crystal & system & theory & remark & result \\
\hline
WS$_{2}$(bottom)/MoS$_{2}$(middle)/WS$_{2}$(top) trilayer in AbA CaC AcA registry & sites labeled bottom to top, uppercase for anions and lowercase for cations, strained to the same lattice parameter & DFT (LDA) & not checked against measurements & lattice constant 3.127 Å; electrostatic potential step (vacuum above minus below) 80.6 mV; out-of-plane 2D polarization (positive upward) 0.714 pC/m \\
parallel bilayer MoS$_{2}$ on the sliding pathway with initial state AbA BcB and final state AbA CaC & biaxial strain ε = -1%, site order: bottom to top, uppercase = anion & optB86b-vdW & not checked against measurements & lattice constant (fixed at the lone layer's with this strain) 3.129 Å; change in the electrostatic potential step (vacuum above minus below) 109.7 mV; switchable 2D polarization (half the magnitude of the change in the vertical dipole per area) 0.486 pC/m; 2D elastic constant C11 of one layer 149.3 N/m; 2D elastic constant C12 of one layer 34.4 N/m \\